DFT results

Calculations on Cl6HfMn (R-3) with DFT-PBEsol yield a formation energy of -1.55 eV per atom.
Calculations on La2Pd2GeAs (P-6m2) with vdW-DF3-opt2 (remark: doubtful: it includes the strain energy of another functional's geometry) yield a formation energy of -1.10 eV per atom.
Calculations on RbLaIn2Br6 (R3) with MACE-MPA-0 (machine-learned potential) yield a formation energy of -1.59 eV per atom.
With RPA@PBEsol, we obtain for CoIn2Ni2 (P3m1) (remark: doubtful: it includes the strain energy of another functional's geometry) a formation energy of 0.08 eV per atom.
With r2SCAN+rVV10+SOC, we obtain for ordered K2Sn0.5Ge0.5SeTe (Pm) a formation energy of -0.91 eV per atom.
Calculations on HfNiSi (I4/mmm) with MACE-MPA-0 (machine-learned potential) yield a formation energy of -0.80 eV per atom.
Calculations on P2SrZn2 (I4/mmm) with DFT-HSE06 yield a formation energy of -0.70 eV per atom.
Calculations on Ag3In3TiZn3Zr2 (Cmm2) with DFT-PBEsol yield a formation energy of -0.19 eV per atom.